Computed values

α-Cu$_{2}$P$_{2}$O$_{7}$, (1 1 0) surface plane, outermost layer 3 O, subsurface Cu, from the bulk band edges by r2SCAN => electron affinity (EA) 5.20 eV
γ-orthorhombic B, (0 1 1) surface plane, outermost layer B, subsurface B, B and B, from the bulk band edges by r2SCAN => ionization energy 5.10 eV
wurtzite-stannite Cu$_{2}$MgSiS$_{4}$, hole self-trapping by r2SCAN (remark: no self-trapped carrier was found) => energy gain of the trapped state over the delocalized state 0.00 eV
InGaZnO$_{4}$ (P2/m), Al-N pair (Al$_{\mathrm{Ga}}$–N$_{\mathrm{O}}$), alloy in an ordered configuration by HSE06 (remark: the host may rearrange around N_O(+2)) => binding energy of the complex (Al$_{\mathrm{Ga}}^{0}$ + N$_{\mathrm{O}}^{2+}$ → (Al$_{\mathrm{Ga}}$–N$_{\mathrm{O}}$)$^{2+}$, positive if bound) 0.36 eV
La$_{2}$Ti$_{4}$O$_{11}$ (C2/c), (1 0 0) surface plane, outermost layer O, subsurface La by r2SCAN => displacement of surface oxygen atoms away from the middle of the slab 0.09 angstrom
Fe$_{3}$Pd$_{2}$Pt (Cmmm), (1 3 1) surface plane, outermost layer Fe$_{3}$Pd$_{2}$Pt, subsurface Fe$_{3}$Pd$_{2}$Pt by r2SCAN => surface energy σ 1.83 J/m2
Mg$_{3}$Al$_{2}$Si$_{3}$O$_{12}$ (Ia$\bar{3}$d), missing Mg atom by r2SCAN with HSE06 band edges (remark: further charges may be stable) => ZPL energy for electron capture by the -1 charge state 4.78 eV, relaxation energy for electron capture in charge state -1 1.52 eV, avg. phonon energy (e⁻ capture at q = -1) 78 meV, lower bound to the Huang-Rhys S factor for electron capture at a centre in charge state -1 19.4, configuration-coordinate crossing-point barrier for electron capture by the -1 charge state 1.76 eV, PL peak position for radiative electron capture by the -1 charge state 3.27 eV
grossite (CaAl$_{4}$O$_{7}$), (1 1 0) surface plane, outermost layer a half layer of O, subsurface Al and CaO$_{2}$ and, on the other side, outermost layer O, subsurface Al, a half layer of O and Al by r2SCAN => avg. surface energy γ$_{s}$ 1.37 J/m2, occupied surface-state energy referenced to the valence band top 0.98 eV, surface LUMO depth below the bulk conduction band minimum 0.14 eV, isotropic part of the mean tensile surface stress -1.1 N/m
rutile SnO$_{2}$, Nb-vacancy pair (Nb$_{\mathrm{Sn}}$–V$_{\mathrm{Sn}}$) by r2SCAN (remark: Nb_Sn–v_Sn can rearrange into a lower defect) => metastable (2−/−) double acceptor level above the valence band 0.85 eV
Ba$_{5}$Cr$_{5}$O$_{14}$ (P$\bar{3}$m1) by r2SCAN => spin polarisation at the Fermi level 100 %
theta-Al2O3 (C2/m), Hf on Al's site next to Si on Al's site by HSE06 => binding energy of the complex (Fermi energy at the valence band edge, positive if bound) -0.42 eV, binding energy of the complex (Fermi energy at mid-gap, positive if bound) -0.42 eV, binding energy of the complex (Fermi energy at the conduction band edge, positive if bound) 1.33 eV, binding energy of the complex (neutral defects, positive if bound) 1.75 eV
AlWO$_{4}$ (C2/m), N-for-O substitution, lattice site 4i, frac. coords [0.39, 0, 0.22] by r2SCAN with HSE06 band edges => (0/+) donor level above the valence band 1.34 eV, (0/+) donor level below the conduction band 1.00 eV, (−/0) acceptor level above the valence band 1.51 eV, (−/0) acceptor level below the conduction band 0.83 eV